Computed values

Task: estimate the DFT-LDA result for Gd-substituted wurtzite Al0.83Sc0.17N (2.08% cation-site substitution) (fully relaxed, one Al39Sc8GdN48 SQS, uniform switching through the layered hexagonal (P6_3/mmc) structure).
Answer: ferroelectric polarization Ps along c, half of the total reversal 2P_s 123.1 μC/cm²

Task: estimate the DFT (PBEsol) result for Cl substituting for Ti at the metastable form of the coincidence interface of C54 TiSi2(001) with N-terminated wurtzite AlN(000-1) (1 solute per 0.79 nm², 4:9 surface-cell coincidence, twist 0.1°, AlN strain 2.5% and 1.9%, axes set so that a < b < c) (remark: not checked against measurements; an idealized interface, with no sites tried inside the AlN; the clean interface may be only metastable).
Answer: impurity segregation energy at the most favourable site with respect to a substitutional lattice site in bulk TiSi2 (negative = exothermic) -4.10 eV

Task: estimate the rev-vdW-DF2//r2SCAN+rVV10 result for the etch step H2O2(g) → H2O (near the surface, with no covalent bond to it) + O (on its neighbour Si and a further Si), with the surface's Si-Si parted (the first reaction of H2O2 near the Ge-Si back bond of (*Si)2(*SiH)GeH; Ge in place of the reacting Si atom) on Si(100)-(2×1), with one H on each dimer atom (1.18 nm² cell) (remark: r2SCAN+rVV10 missed its lab check on barriers; another bond may react more easily).
Answer: ΔE‡ relative to the adsorbed state 0.58 eV, transition-state energy vs. reactants at infinite separation 0.32 eV, activation barrier in the reverse direction 4.98 eV and effective activation energy Ea,eff (largest uphill climb from any state to a later one) 0.58 eV

Task: estimate the rev-vdW-DF2//r2SCAN+rVV10 result for a full inhibitor layer of imidazole (bound by imidazole + OH* → C3H3N2* + H2O) on a-HfO2 with an OH site density of 6.7 sites/nm² (1.19 nm² supercell, coverage of 3.3 molecules/nm²) (remark: r2SCAN+rVV10 missed its lab check on layers' densities and losses; one patch of a glass that a learned potential made; the full layer is unfavourable at 200 °C and 100 Pa).
Answer: mean energy of reaction per molecule 0.29 eV and reaction energy for reinstating the most weakly bound molecule in the layer 0.52 eV